Simulation summary

According to PBEsol on HSE06 geometries, the oxygen-magnesium pair (OC–MgC) in diamond (C) (charge 0, spin 1, about Cs symmetry, nucleus: C with 4 C at 1.53 to 1.55 Å, 6.13 Å from the atom with the most spin, mean of 2 alike) (remark: the ground state is unsure) has an isotropic ¹³C hyperfine coupling a of 10.2 MHz, an axial ¹³C hyperfine coupling b (A∥ = a + 2b) of 2.11 MHz and a net spin on the atom (in its Voronoi cell) of 0.031 electrons.
According to DD-PBE0 on HSE06 geometries, the complex formed by the fluorine interstitial and a vanadium atom occupying a silicon lattice site in 4H-SiC (4H polytype, charge -2, spin 1, on the hexagonal site of Si, about Cs symmetry, nucleus: C with 3 Si at 1.81 to 1.88 Å and 1 V at 2.08 Å, 2.08 Å from the atom with the most spin, mean of 3 alike) has an isotropic ¹³C hyperfine coupling a of -11.3 MHz, an axial ¹³C hyperfine coupling b (A∥ = a + 2b) of -0.16 MHz and a net spin on the atom (in its Voronoi cell) of -0.011 electrons.